## SrScRuO6 (P312)
r2SCAN meta-GGA results
one-dimensional rms displacement of Sr atoms at 298 K: 0.103 angstrom
one-dimensional rms displacement of Sc atoms at 298 K: 0.111 angstrom
one-dimensional rms displacement of Ru atoms at 298 K: 0.086 angstrom
one-dimensional rms displacement of O atoms at 298 K: 0.112 angstrom

## MnPd6Cu (P4/mmm)
r2SCAN + SOC results
local orbital moment on Mn for spin quantisation along the c axis: 0.014 μB
Mn orbital magnetic moment (spin quantization axis along a): 0.015 μB